Simulation summary

- CaV2O5 in Pmmn, N substituting for O (next to 1 V), 1 in 20: r²SCAN+rVV10 (remark: not the ground state) net spin magnetization integrated over the cell 7 μ_B, maximum local spin moment 0.777 μ_B
- Sc₂CdSnO₆ in R3, neutral Sc vacancy (site 1 of 2), calculated in a cell of 40 atoms: DFT-LDA net spin magnetization integrated over the cell 3 μ_B, maximum local spin moment 0.586 μ_B
- SnPtO₄ in P2/m, neutral Sn vacancy, calculated in a cell of 24 atoms: HSE06 hybrid DFT (remark: doubtful) net spin magnetization integrated over the cell 4 μ_B
- In2Ga2SeTe3 in P3m1, Cd substituting for In (site 1 of 2), 1 in 8: DFT-LDA (remark: doubtful) net spin magnetization integrated over the cell 0.423 μ_B, maximum local spin moment 0.019 μ_B